First-principles data

Task: estimate the r²SCAN result for Ba3 Cu4 O8 Sr1 (Cm) (remark: doubtful: it includes the strain energy of another functional's geometry).
Answer: energy of mixing from SrCuO2 and BaCuO2 in the Cmcm structure 11.33 meV/atom